{"formula": "bare TiN(100)", "case": "reaction C2H5S* + H2 → EtSH + H* at a full inhibitor layer of ethanethiol (bound by EtSH → C2H5S* + ½ H2; 5.0 per nm²), 1.78 nm² cell, gas at 10 Pa", "xc": "transition-state theory on optB88-vdW//r2SCAN+rVV10", "remark": "r2SCAN+rVV10 missed its lab check on layers' densities and losses; from a constrained structure, not a true saddle; the loss may only thin the layer; with estimated vibrations", "log10 of the site-normalized net reaction rate in s⁻¹ at 150 °C, with competing channels neglected": -12.7, "log10 of the site-normalized net reaction rate in s⁻¹ at 250 °C, with competing channels neglected": -8.9, "log10 of the site-normalized net reaction rate in s⁻¹ at 350 °C, with competing channels neglected": -6.4, "log10 of the site-normalized net reaction rate in s⁻¹ at 450 °C, with competing channels neglected": -4.6}
{"formula": "amorphous Al2O3 film surface with an areal OH density of 7.2/nm²", "case": "reaction O-[C6H12BO2]* + MoO2Cl2 → O-MoOCl2(O[C6H12BO2])* at a full inhibitor layer of pinacolborane (bound by HBpin + H* → BC6H12O2* + H2; 2.7 per nm²), less one molecule per cell,, lateral cell area 1.11 nm², under 10 Pa of gas", "xc": "transition-state theory on r2SCAN+rVV10", "remark": "not checked against measurements; one patch of a glass that a learned potential made; the product can fall back, so it assumes a further step that takes 1 s; the slab has a lower form; with estimated vibrations", "log10 of the site-normalized net reaction rate in s⁻¹ at 250 °C, with competing channels neglected": -10.4, "log10 of the site-normalized net reaction rate in s⁻¹ at 400 °C, with competing channels neglected": -11.1, "log10 of the site-normalized net reaction rate in s⁻¹ at 550 °C, with competing channels neglected": -11.7}
{"formula": "bare TiSi2(001) in the C54 phase", "case": "reaction Ru(acac)3 → C15H20O6Ru* + H* (by C-H scission; Ru(acac)3 = tris(acetylacetonato)ruthenium), lateral cell area 1.57 nm², under 10 Pa of gas", "xc": "transition-state theory on rev-vdW-DF2//r2SCAN+rVV10", "remark": "this method missed its lab check on sticking probabilities; assumes that the H is carried off; crowded by its periodic images; other bonds change too; the adsorbed molecule has a nearly broken bond; the slab has a lower form", "log10 of the site-normalized net reaction rate in s⁻¹ at 150 °C, with competing channels neglected": 2.2, "log10 of the site-normalized net reaction rate in s⁻¹ at 250 °C, with competing channels neglected": 3.8, "log10 of the site-normalized net reaction rate in s⁻¹ at 350 °C, with competing channels neglected": 4.0, "log10 of the site-normalized net reaction rate in s⁻¹ at 450 °C, with competing channels neglected": 4.0}
{"formula": "bare ruthenium(0001)", "case": "reaction Ru(EtCp)2 → C14H17Ru* + H* (by C-H scission; Ru(EtCp)2 = bis(ethylcyclopentadienyl)ruthenium) at a full inhibitor layer of (3-aminopropyl)triethoxysilane (bound by APTES → SiC9H22NO3* + ½ H2; 1.3 per nm²), less one molecule per cell,, lateral cell area 1.57 nm², under 10 Pa of gas", "xc": "transition-state theory on r2SCAN+rVV10", "remark": "not checked against measurements; a higher saddle may lie on the way; assumes that the H is carried off; with estimated vibrations", "log10 of the site-normalized net reaction rate in s⁻¹ at 150 °C, with competing channels neglected": 4.2, "log10 of the site-normalized net reaction rate in s⁻¹ at 250 °C, with competing channels neglected": 4.1, "log10 of the site-normalized net reaction rate in s⁻¹ at 350 °C, with competing channels neglected": 4.1}
{"formula": "Mo(110), with half a layer of O in threefold hollows (2×1)", "case": "reaction Hf(NMe2)4 → HfC6H18N3* + C2H6N* (Hf(NMe2)4 = tetrakis(dimethylamido)hafnium) at a full inhibitor layer of aniline (bound by aniline → C6H6N* + ½ H2; 3.9 per nm²), 1.82 nm² cell, gas at 10 Pa", "xc": "transition-state theory on r2SCAN+rVV10", "remark": "not checked against measurements; from a constrained structure, not a true saddle; the final products' energy is unknown; the inhibitors move aside, over an unknown barrier; with estimated vibrations", "log10 of the site-normalized net reaction rate in s⁻¹ at 150 °C, with competing channels neglected": -49.3, "log10 of the site-normalized net reaction rate in s⁻¹ at 250 °C, with competing channels neglected": -41.3, "log10 of the site-normalized net reaction rate in s⁻¹ at 350 °C, with competing channels neglected": -35.8}
{"formula": "amorphous Si3N4 film surface with NH2 and NH site densities of 4.3 and 4.3 nm⁻², respectively", "case": "reaction N-H* + Ru(EtCp)2 → N-Ru(EtCp)* + EtCpH (Ru(EtCp)2 = bis(ethylcyclopentadienyl)ruthenium) at a full inhibitor layer of octylphosphonic acid (bound by OctPO3H2 + NH2* → PC8H18O3* + NH3; 4.3 per nm²), lateral cell area 1.16 nm², under 10 Pa of gas", "xc": "transition-state theory on optB88-vdW//r2SCAN+rVV10", "remark": "not checked against measurements; from a constrained structure, not a true saddle; its edge-sharing tetrahedra may be unusually reactive; one patch of a glass that a learned potential made; other bonds change too; the final products' energy is unknown; the slab has a lower form; with estimated vibrations", "log10 of the site-normalized net reaction rate in s⁻¹ at 150 °C, with competing channels neglected": -91.6, "log10 of the site-normalized net reaction rate in s⁻¹ at 250 °C, with competing channels neglected": -74.4, "log10 of the site-normalized net reaction rate in s⁻¹ at 350 °C, with competing channels neglected": -62.7}
{"formula": "amorphous HfO2 film surface with an areal OH density of 6.7/nm²", "case": "reaction Ge2H6 → Ge2H5* + H* (with the H going to the surface's O), lateral cell area 1.19 nm², under 10 Pa of gas", "xc": "transition-state theory on ωB97M-V//r2SCAN+rVV10", "remark": "r2SCAN+rVV10 missed its lab check on sticking probabilities; one patch of a glass that a learned potential made; other bonds change too; the product can fall back, so it assumes a further step that takes 1 s; with estimated vibrations", "log10 of the site-normalized net reaction rate in s⁻¹ at 150 °C, with competing channels neglected": -10.4, "log10 of the site-normalized net reaction rate in s⁻¹ at 250 °C, with competing channels neglected": -10.9, "log10 of the site-normalized net reaction rate in s⁻¹ at 350 °C, with competing channels neglected": -11.3, "log10 of the site-normalized net reaction rate in s⁻¹ at 450 °C, with competing channels neglected": -11.5}
{"formula": "amorphous InGaZnO4 with 6.9 OH per nm²", "case": "reaction Ru(PhEt)(Et-chd) → Ru(PhEt)* + Et-chd (Ru(PhEt)(Et-chd) = (1-ethyl-1,4-cyclohexadiene)(ethylbenzene)ruthenium), 1.16 nm² cell, gas at 10 Pa", "xc": "transition-state theory on optB88-vdW//r2SCAN+rVV10", "remark": "r2SCAN+rVV10 missed its lab check on sticking probabilities; a lower path may exist; crowded by its periodic images; one patch of a glass that a learned potential made; the saddle may be that of another motion; the slab has a lower form; with estimated vibrations", "log10 of the site-normalized net reaction rate in s⁻¹ at 150 °C, with competing channels neglected": -4.8, "log10 of the site-normalized net reaction rate in s⁻¹ at 250 °C, with competing channels neglected": -3.4, "log10 of the site-normalized net reaction rate in s⁻¹ at 350 °C, with competing channels neglected": -3.0, "log10 of the site-normalized net reaction rate in s⁻¹ at 450 °C, with competing channels neglected": -2.7}
{"formula": "amorphous MoO3 with 4.1 OH per nm² (a model of molybdenum's native oxide)", "case": "reaction Ru(EtCp)2 → C14H17Ru* + H* (by C-H scission; Ru(EtCp)2 = bis(ethylcyclopentadienyl)ruthenium) at a full inhibitor layer of aniline (bound by aniline + OH* → C6H6N* + H2O; 2.7 per nm²), less one molecule per cell,, 1.46 nm² cell, gas at 10 Pa", "xc": "transition-state theory on optB88-vdW//r2SCAN+rVV10", "remark": "not checked against measurements; a structure isn't fully relaxed; from a constrained structure, not a true saddle; its electronic state is in doubt; one patch of a glass that a learned potential made; the product can fall back, so it assumes a further step that takes 1 s; with estimated vibrations", "log10 of the site-normalized net reaction rate in s⁻¹ at 150 °C, with competing channels neglected": -9.2, "log10 of the site-normalized net reaction rate in s⁻¹ at 250 °C, with competing channels neglected": -10.0, "log10 of the site-normalized net reaction rate in s⁻¹ at 350 °C, with competing channels neglected": -10.6}
{"formula": "distorted cubic TaN(100), bare", "case": "reaction Si(nPr)(OMe)3 → C6H15O3Si* + H* (by C-H scission, with the H going to the surface's N; Si(nPr)(OMe)3 = trimethoxy(propyl)silane), lateral cell area 1.54 nm², under 10 Pa of gas", "xc": "transition-state theory on rev-vdW-DF2//r2SCAN+rVV10", "remark": "this method missed its lab check on sticking probabilities; a structure isn't fully relaxed; its electronic state is in doubt; the ideal slab's distortion is peculiar to this cell; the product can fall back, so it assumes a further step that takes 1 s; with estimated vibrations", "log10 of the site-normalized net reaction rate in s⁻¹ at 150 °C, with competing channels neglected": -8.1, "log10 of the site-normalized net reaction rate in s⁻¹ at 250 °C, with competing channels neglected": -6.9, "log10 of the site-normalized net reaction rate in s⁻¹ at 350 °C, with competing channels neglected": -6.0, "log10 of the site-normalized net reaction rate in s⁻¹ at 450 °C, with competing channels neglected": -5.4}
{"formula": "amorphous SiO2 film surface with an areal OH density of 4.1/nm²", "case": "reaction CoCp(CO)2 → Co(C5H5)(CO)* + CO (CoCp(CO)2 = dicarbonyl(cyclopentadienyl)cobalt) at a full inhibitor layer of acetic acid (bound by AcOH + OH* → C2H3O2* + H2O; 3.4 per nm²), less one molecule per cell,, lateral cell area 1.45 nm², under 10 Pa of gas", "xc": "transition-state theory on optB88-vdW//r2SCAN+rVV10", "remark": "not checked against measurements; a higher saddle may lie on the way; no saddle was found; one patch of a glass that a learned potential made; the products lie above the transition state; the slab has a lower form; with estimated vibrations", "log10 of the site-normalized net reaction rate in s⁻¹ at 150 °C, with competing channels neglected": -15.2, "log10 of the site-normalized net reaction rate in s⁻¹ at 250 °C, with competing channels neglected": -12.0, "log10 of the site-normalized net reaction rate in s⁻¹ at 350 °C, with competing channels neglected": -9.9}
{"formula": "wurtzite CoO(0001) with 5.7 bridging OH per nm² (a model of cobalt's native oxide)", "case": "reaction C4H9S* + H2O → BuSH + OH* at a full inhibitor layer of butanethiol (bound by BuSH + OH* → C4H9S* + H2O; 5.7 per nm²), 1.40 nm² cell, gas at 10 Pa", "xc": "transition-state theory on r2SCAN+rVV10", "remark": "this method missed its lab check on layers' densities and losses; includes a rearrangement of the surface; may be too slow, as its settled product isn't used", "log10 of the site-normalized net reaction rate in s⁻¹ at 150 °C, with competing channels neglected": -8.6, "log10 of the site-normalized net reaction rate in s⁻¹ at 250 °C, with competing channels neglected": -5.7, "log10 of the site-normalized net reaction rate in s⁻¹ at 350 °C, with competing channels neglected": -3.7, "log10 of the site-normalized net reaction rate in s⁻¹ at 450 °C, with competing channels neglected": -2.3}